Calculated properties

When RbKMn2Ga4(PO4)6·4H2O (C2) is calculated with r2SCAN+U, the theoretical direct band gap is 3.73 eV and the theoretical band gap with SOC is 3.73 eV.
When Er₂Hf₂O₇ pyrochlore is calculated with hybrid DFT (HSE06) (remark: 4f levels left out), the theoretical direct band gap is 4.44 eV and the theoretical band gap with SOC is 4.36 eV.
When orthorhombic Y2TiO5 (Pnma) is calculated with HSEsol, the theoretical direct band gap is 5.40 eV, the theoretical band gap with SOC is 5.27 eV, the density is 4.88 g/cm³ and the decomposition energy (negative if stable) is -20 meV/atom.
When Nb₄Ni₅Sn₅ (I4̄) is calculated with hybrid DFT (HSE06), the theoretical direct band gap is 0.92 eV and the theoretical band gap with SOC is 0.68 eV.